| Compound | Space group | System | Functional | Remark | Result |
|---|---|---|---|---|---|
| Zn$_{6}$S$_{5}$Te | P3m1 | Al on the Zn site (site 2 of 6), 1 out of 18 | PBE | - | substitutional energy 0.85 eV |
| Si | P$\bar{1}$ | Ga on a lattice site (site 1 of 4), 1 out of 32 | PBEsol | - | a 3.845 Å; b 6.324 Å; unit-cell parameter c 7.173 Å; volume change per atom 0.280 % |
| Sc$_{2}$ZnSnO$_{6}$ | R3 | N on the O site (site 2 of 2), 8.33% N-doped | HSE03 | - | computed ε(lowest unoccupied) − ε(highest occupied) 2.093 eV; total spin magnetic moment of the cell 1 Bohr magnetons; maximum site-projected spin moment 0.555 Bohr magnetons |
| Hf$_{2}$Sn$_{2}$Se$_{3}$S$_{5}$ | Cm | - | PBE | doubtful: it includes the strain energy of another functional's geometry | formation energy -0.88 eV atom⁻¹ |
| AuCuI2 | P3m1 | - | PBE | - | formation energy -0.12 eV atom⁻¹ |
| NbMo$_{3}$S$_{7}$Se | P3m1 | Sb on the S site (site 6 of 7), 1 out of 21 | PBE+D3(BJ) | doubtful | N(E) within ~0.4 eV of E$_{F}$ 0.186 states/eV per atom |
| ZnGeN2 | P21/c | (010) surface, 15.9 Å film | LDA | doubtful: it includes the strain energy of another functional's geometry | surface energy per unit area 1.55 J/m^2 |
| PbGeCSi | R3m | neutral C vacancy, 28-atom cell | PBE | - | maximum displacement of a host atom from its unrelaxed position 0.350 Å |